## CH₃CH* dissociation to CH₂CH* + H* on Si-terminated RhSi(011), a MnP-type structure indexed with b < a < c
r²SCAN+rVV10//rev-vdW-DF2 results
remark: not checked against measurements
ΔE of reaction with adsorbates at infinite separation: 0.22 eV

## the reaction SiH* → H* + Si* on Mo(110) precovered with 10.7 O per nm², 1.12 nm² cell
RPBE//rev-vdW-DF2 results
remark: not checked against measurements; the layer rearranges into a lower form than its reference; the layer has a lower arrangement that the search missed
ΔE of reaction with adsorbates at infinite separation: 0.24 eV

## pristine Ru(0001), reaction Hf(OiPr)4 → C12H27HfO4* + H* (by C-H scission; Hf(OiPr)4 = tetraisopropoxohafnium) at a full inhibitor layer of aniline (bound by aniline → C6H6N* + ½ H2; 1.9 per nm²), A = 1.57 nm² per cell
optB88-vdW//r²SCAN+rVV10 results
remark: not checked against measurements
ΔE_rxn (separated reactants → adsorbed products): -1.46 eV

## CHOH* dissociation to COH* + H* at the (111) surface of iridium
r²SCAN+rVV10//rev-vdW-DF2 results
remark: not checked against measurements
ΔE of reaction with adsorbates at infinite separation: -0.77 eV

## CH₃CCCCH₃* dissociation into CH₃CC* and CH₃C* on the Al/Ni-terminated NiAl(110) surface
r²SCAN+rVV10//rev-vdW-DF2 results
remark: not checked against measurements
ΔE of reaction with adsorbates at infinite separation: 0.24 eV

## W(110) whose terrace holds 0.9 Br atoms per nm², etch step *W + *Br → WBr(g) (the W is an adatom, and takes Br from the terrace), surface area of 1.13 nm² per cell
RPBE//r²SCAN+rVV10 results
remark: not checked against measurements; the open-shell product is less sure
reaction energy including product desorption: 6.17 eV
desorption energy of the product molecule: 5.97 eV
energy to desorb the gaseous product from its lowest-energy adsorbed form found: 6.33 eV

## silicon-rich amorphous SiN:H containing 13 at.% hydrogen (modeled as Si₅₂N₅₆H₁₆), reaction Si-Si + H2O → Si-OH + H-Si of one molecule with one Si-Si bond, cleaving one typical 2.5 Å bond, attacked Si center with 3 N and 1 Si ligands, leaving Si with 3 N and 1 Si, angles to the bond at the leaving atom 81°, 109° and 133°
rev-vdW-DF2 on r²SCAN+rVV10 geometries results
remark: the same calculation in r2SCAN+rVV10 missed its lab check on reaction energies; the glass is a bond-switching model; the attacked bond doesn't fully break
reaction energy relative to the gas-phase molecule and the pristine glass (negative = exothermic): -0.15 eV

## *Al(C₂H₅)I₂ → *AlI₂ + *C₂H₅ on the Al-terminated (110) facet of Al₃Ta
optB88-vdW//rev-vdW-DF2 results
remark: this method puts whole depositions too far uphill
ΔE of reaction with adsorbates at infinite separation: 0.44 eV

## Si(100)-(2×1) slab fully Br-capped at the dimers, one Br per dimer atom, etch step (*Si)2(*SiBr)SiBr → the surface without it + SiBr2(g) (SiBr2 leaving, with its neighbour's Br), surface area of 1.18 nm² per cell
rev-vdW-DF2//r²SCAN+rVV10 results
remark: not checked against measurements
reaction energy with products at infinite separation, best site found: 4.82 eV

## amorphous Ta₂O₅ film surface with an areal OH density of 4.7/nm², reaction C5H7O2* + H2O → Hacac + OH* at a full inhibitor layer of acetylacetone (enol) (bound by Hacac + OH* → C5H7O2* + H2O; 3.1 per nm²), A = 1.27 nm² per cell
r²SCAN+rVV10 results
remark: this method missed its lab check on layers' densities and losses; one patch of a glass that a learned potential made; the slab has a lower form
ΔE_rxn (separated reactants → adsorbed products): -0.47 eV
energy of the separated products relative to the separated reactants: 1.03 eV
reaction energy including product desorption, relative to the separated reactants, with the surface annealed: 0.87 eV
desorption energy E_des of the gas-phase product: 1.50 eV

## reaction AlH2(EtCp)* → AlH2* + (EtCp)* on Al/Ir-terminated IrAl(110)
RPBE//rev-vdW-DF2 results
remark: this method puts whole depositions too far uphill; a bond is so stretched that an adsorbate may be little more than its pieces; a pose with a barely broken bond is lower
ΔE of reaction with adsorbates at infinite separation: -0.51 eV

## C₂H₅* dissociation to CH₃CH* + H* over Si-terminated TiSi(210) (lattice constants b < c < a)
r²SCAN+rVV10//rev-vdW-DF2 results
remark: not checked against measurements
ΔE of reaction with adsorbates at infinite separation: -0.27 eV

## surface reaction CHC(O)CHCO_ads → OCCHCO_ads + CH_ads over Co(0001)
RPBE//rev-vdW-DF2 results
remark: not checked against measurements
ΔE of reaction with adsorbates at infinite separation: -0.40 eV

## the reaction SiCl2* → SiCl* + Cl* on Si-terminated hexagonal MoSi2(10-11)
rev-vdW-DF2 results
remark: not checked against measurements
ΔE of reaction with adsorbates at infinite separation: -0.46 eV

## splitting of surface-bound C₂H₄ into surface-bound CH₂CH and one hydrogen adatom on the silicon/titanium-terminated (131) face of C54 TiSi₂ (a-axis shortest, c-axis longest)
optB88-vdW//rev-vdW-DF2 results
remark: not checked against measurements
ΔE of reaction with adsorbates at infinite separation: 0.01 eV

## fluorinated monoclinic HfO2(-111), with 18.3 F per nm², ligand transfer F* + GeCl4 → Cl* + GeFCl3, which hands Cl to a top Hf atom (originally bonded to 5 F and 3 O), 1.31 nm² cell
RPBE//r²SCAN+rVV10 results
remark: not checked against measurements; other bonds change too; the product has a lower form; the starting site has a lower form; the surface is metastable, as it has a lower form
net reaction energy including product desorption, relative to the separated reactants: 1.67 eV
desorption energy of the product molecule: -0.03 eV

## Al(acac)I* → Al(acac)* + I* on the Al/Rh-terminated RhAl(110) surface, acac: acetylacetonate
rev-vdW-DF2 results
remark: this method puts whole depositions too far uphill; a pose with a barely broken bond is lower
ΔE of reaction with adsorbates at infinite separation: -0.35 eV

## pristine Cu(111), reaction HfCp(NMe2)3 → C11H22HfN3* + H* (by C-H scission; HfCp(NMe2)3 = (cyclopentadienyl)tris(dimethylamido)hafnium) at a full inhibitor layer of 2,2,6,6-tetramethyl-3,5-heptanedione (enol) (bound by Hthd → C11H19O2* + ½ H2; 1.3 per nm²), A = 1.48 nm² per cell
rev-vdW-DF2//r²SCAN+rVV10 results
remark: not checked against measurements; a product has no bond to the surface, and might desorb; the inhibitors move aside, over an unknown barrier
ΔE_rxn (separated reactants → adsorbed products): 0.26 eV

## SiCl₂CH₂CHCH₂* dissociation into CH₂CHCH₂* and SiCl₂* on the Ni/Si-terminated NiSi(111) surface
optB88-vdW//rev-vdW-DF2 results
remark: not checked against measurements
ΔE of reaction with adsorbates at infinite separation: -0.42 eV

## dissociation of adsorbed Al(C₂H₅)Cl₂ into adsorbed Al(C₂H₅)Cl and Cl on the Al/Co-terminated CoAl(110) surface
rev-vdW-DF2 results
remark: this method puts whole depositions too far uphill
ΔE of reaction with adsorbates at infinite separation: -0.41 eV

## the reaction Rh(CH2CHCH2)(CO)2* → Rh(CH2CHCH2)(CO)* + CO* on Rh(111)
RPBE//rev-vdW-DF2 results
remark: this method puts whole depositions too far uphill
ΔE of reaction with adsorbates at infinite separation: -0.14 eV

## SiCl(CH₃)₂* dissociation to Si(CH₃)₂* + Cl* at the (111) surface of nickel
rev-vdW-DF2 results
remark: not checked against measurements
ΔE of reaction with adsorbates at infinite separation: -0.42 eV

## the reaction Al(CH3)I* → AlI* + CH3* on Al-terminated γ-TiAl(110)
rev-vdW-DF2 results
remark: this method puts whole depositions too far uphill
ΔE of reaction with adsorbates at infinite separation: 0.35 eV

## dried a-SiO₂ substrate with strained Si exposed at the surface and free OH at 1.4 groups/nm², reaction O-H* + Ru(tmm)(CO)3 → O-Ru(CO)3(tmm·H)* (Ru(tmm)(CO)3 = tricarbonyl(trimethylenemethane)ruthenium) at a full inhibitor layer of aniline (bound by aniline → C6H6N* + H*; 1.4 per nm²), A = 1.45 nm² per cell
rev-vdW-DF2//r²SCAN+rVV10 results
remark: not checked against measurements; one patch of a glass that a learned potential made; the slab has a lower form
ΔE_rxn (separated reactants → adsorbed products): -0.44 eV